| compound | system | method | remark | reaction energy to the adsorbed products, relative to the separated reactants [eV] |
|---|---|---|---|---|
| hydroxylated α-cristobalite SiO2(101) (4.9 single silanols/nm²) | reaction O-H* + Ru(PhEt)(Et-chd) → O-Ru(PhEt)(Et-chd·H)* (Ru(PhEt)(Et-chd) = (1-ethyl-1,4-cyclohexadiene)(ethylbenzene)ruthenium), 1.63 nm² cell | optB88-vdW//r2SCAN+rVV10 | not checked against measurements | -0.80 |